Within r2SCAN, Ar bound to the Al vacancy in CuAl₂ (I4/mcm) (Ar with 11 Al and 4 Cu neighbors) (remark: not checked against measurements; the small cell strains the interstitial, raising its energy) is found to have a binding energy of interstitial Ar to the vacancy (positive if they attract, without zero-point energy) of 2.54 eV and a binding energy of interstitial Ar to the vacancy (positive if they attract, with zero-point energy) of 2.54 eV.